First-principles data

With B3LYP-D4/C-PCM with 12 explicit outer waters, we obtain for aqueous [PtCl2(OH)3(H2O)]⁻ (octahedral, singlet) an average Pt–Cl bond length of 2.365 Å, a mean Pt–O(hydroxido) bond length of 2.007 Å, an average Pt–OH₂ bond length of 2.069 Å, a nHB donated to outer-shell waters of 4 and a number of solute–outer water hydrogen bonds with the solute as acceptor of 7.
With B3LYP-D4/C-PCM with 12 explicit outer waters, we obtain for [PtCl2(OH)2(H2O)2] dissolved in water (octahedral, singlet) an average Pt–Cl bond length of 2.352 Å, a mean Pt–O(hydroxido) bond length of 1.993 Å, an average Pt–OH₂ bond length of 2.079 Å, a nHB donated to outer-shell waters of 6 and a number of solute–outer water hydrogen bonds with the solute as acceptor of 6.